Computed values

rev-vdW-DF2 gives the reaction Sc(MeCp)3* → Sc(MeCp)2* + (MeCp)* on Al/Sc-terminated Al3Sc(111) precovered with 15.3 Al per nm² (surface cell area 2.03 nm²) (remark: this method missed its lab check on clean surfaces' barriers; the barrier may be too high, as the path starts above the reactants' lowest state; only an estimate, as no saddle converged; the clean surface's value is doubtful) an energy of the transition state less that on the clean surface, both relative to the gas of 0.54 eV.
RPBE//rev-vdW-DF2 predicts that the reaction Co(iPr-dad)2* → Co(CH3CH(CH3)NCHCNCH(CH3)CH3)(iPr-dad)* + H* on Co/Si-terminated CoSi(100) precovered with 2.6 CH3 per nm² (1.56 nm² cell, iPr-dad: 1,4-diisopropyl-1,4-diazabutadiene) has an energy of the transition state less that on the clean surface, both relative to the gas of 0.48 eV.
r2SCAN+rVV10//rev-vdW-DF2 gives bond cleavage in HCHO* yielding HCO* and H* on the (0001) facet of Ru after preadsorption of 1.9 C5H4Et per nm² (surface cell area 1.59 nm²) (remark: the same calculation in rev-vdW-DF2 missed its lab check on clean surfaces' barriers; the clean surface's cell may differ in width) an energy of the transition state less that on the clean surface, both relative to the gas of -0.02 eV.
r2SCAN+rVV10//rev-vdW-DF2 gives the elementary step N2H4* → NH2NH* + H* on Ir(111) precovered with 1.9 cyclopentadienyl groups per nm² (surface cell area 1.61 nm²) (remark: the same calculation in rev-vdW-DF2 missed its lab check on clean surfaces' barriers; the layer has a lower arrangement that the search missed; the clean surface's cell may differ in width) an energy of the transition state less that on the clean surface, both relative to the gas of 0.46 eV.